| Crystal | Space group | System | Theory | Remark | Work function [eV] |
|---|---|---|---|---|---|
| CoPt₃Ni₂(010) | Cmmm, no. 65 | slab thickness = 17.0 Å | GAM | - | 4.99 |
| zeta-V₄C₃(101̄1) | - | slab thickness = 5.0 Å | hybrid DFT (HSE06) | - | 4.87 |
| La3NPBi | P21/m | (010) surface, 6.5 Å film | optPBE-vdW | - | 2.77 |
| HfPdCu | - | (110) thin film, ≈7 Å thick, Cu → Zn substitution at the outermost Cu sites | DFT (r2SCAN) | - | 4.54 |
| Fe₃Co₂Ni₃(110) | P4mm, no. 99 | slab thickness = 3.4 Å | DFT (r2SCAN) | - | 4.51 |
| YAuCuSi₂(100) | I4̄m2, no. 119 | slab thickness = 12.1 Å | r2SCAN+SOC | - | 4.21 |
| VMo₄(010) | C2/m, no. 12 | slab thickness = 4.4 Å | DFT-PBEsol | - | 4.54 |
| Be₂Hf(112̄0) | P6/mmm, no. 191 | slab thickness = 3.8 Å | optB86b-vdW | - | 4.36 |
| TiPd | P4/mmm | (110) surface, 3.9 Å film | hybrid DFT (HSE06) | doubtful | 3.90 |
| SrCo₂GeP(100) | I4mm, no. 107 | slab thickness = 5.7 Å | r2SCAN+rVV10 | - | 3.69 |
| BaRh₂GeP(100) | I4mm, no. 107 | slab thickness = 4.0 Å | HSE12s+SOC | - | 4.13 |
| YTaN₂(112̄0) | P6₃/mmc, no. 194 | slab thickness = 4.7 Å | r2SCAN+SOC | - | 3.25 |
| BaAgCuSb₂ | - | (100) thin film, roughly 7 angstroms thick, using the ordered phase's crystallographic axes, outermost copper atoms replaced by gold | DFT-PBEsol | - | 4.01 |
| V₂Pd₃(110) | I4/mmm, no. 139 | slab thickness = 3.8 Å | HISS | - | 4.43 |
| Si5C3 | P3m1 | (11-20) surface, 4.8 Å film | DFT-PBEsol | - | 4.57 |
| LaPdGeN | P4/nmm | (100) surface, 7.9 Å film | r2SCAN+SOC | - | 2.84 |
| SnPtGe(110) | F4̄3m, no. 216 | slab thickness = 11.0 Å | DFT (r2SCAN) | - | 4.67 |
| MgZrCo₂(110) | Fm3̄m, no. 225 | slab thickness = 8.6 Å | DFT (LDA) | - | 4.31 |
| Ir₅Pt(010) | Cmmm, no. 65 | slab thickness = 11.6 Å | hybrid DFT (HSE06) | - | 5.75 |
| YFePdSi₂(100) | I4̄m2, no. 119 | slab thickness = 7.9 Å | DFT (r2SCAN) | doubtful | 4.21 |
| Sc₄AgZn₂Al(101̄0) | R3̄m, no. 166 | slab thickness = 5.5 Å | DFT-PBEsol | - | 3.22 |
| ZrPdSn(010) | Pnma, no. 62 | slab thickness = 9.0 Å | hybrid DFT (HSE06) | - | 4.36 |
| MgHf5N6 | C2/m | (010) surface, 14.2 Å film | DFT (r2SCAN) | - | 3.40 |
| YZnGa₃(100) | I4mm, no. 107 | slab thickness = 10.4 Å | DFT (LDA) | - | 4.31 |